Simulation summary

* Ga2Al5SiP2Sb6 (space group P1), far pair: PET-OMat-S (machine-learned potential) pair interaction energy (negative = attractive) 0.188 eV